HSE06 on r2SCAN geometries gives an O atom (bonded to 3 In and 1 Zn; 3.43 Å from the defect) at an O vacancy (charge +2; the missing O was bonded to 3 In and 1 Zn; nearest metals In at 2.2 Å, Zn at 2.3 Å, In at 2.4 Å, In at 2.6 Å and Ga at 3.1 Å) in amorphous InGaZnO4 (remark: such values missed their lab check; a learned potential made the glass) an oxygen-17 quadrupolar coupling C_Q of -3.94 MHz.